Simulation summary

DFT-PBEsol run on monoclinic Ca₂RuCuZn₆ [C2/m, no. 12] finished: computed bandgap = 0.00 eV
PET-OMat-S+D3(BJ) (machine-learned potential) run on monoclinic Ga₂Al₂TeSeS₂ [Pm, no. 6] finished: volume = 24.2 Å3/atom